crystal & space group & case & method & distance from the Ag atom to its nearest neighbour, Se (charge -2) [Å] & displacement of the Ag atom from the lattice site (charge -2) [Å] \\
\hline
2H-MoSe2 & P63/mmc & Ag on Mo's site & DD-RSH-CAM & 2.56 & 0.36 \\